Simulation summary

Crystal & Symmetry & System & Theory & Work function [eV] \\
\hline
TiMoN$_{2}$(10$\bar{1}$0) surface & No. 164 & 7.4 Å thin film & GGA-PBE & 4.31 \\